First-principles data

bare molybdenum (110) substrate, band of the C-H stretch of CH bonded to two C and two Mo (the higher in wavenumber of 2 such; one mode per cell) at the reacting site after the step C5H5* → C5H4* + H* (earlier: Cp is adsorbed alone), simulation cell of 1.1 nm² / r²SCAN+rVV10 (remark: not checked against measurements; the product may have lower forms) / infrared intensity (per cell, field normal to the surface): 0.0 km/mol
β-Si3N4(0001) with 6.0 NH2 and 6.0 NH per nm², band of the rock of CH3 bonded to N (mixed with the antisymmetric deformation of CH3 bonded to N; the highest in wavenumber of 3 such; one mode per cell) at the reacting site after the step N-H* + Mo(NtBu)2(NMe2)2 → N-Mo(NtBu)2(NMe2)* + HNMe2, 1.5 nm² cell / PBEsol (remark: not checked against measurements; the product may have lower forms; rough, from few k-points) / infrared intensity (per cell, summed over both in-plane directions): 60 km/mol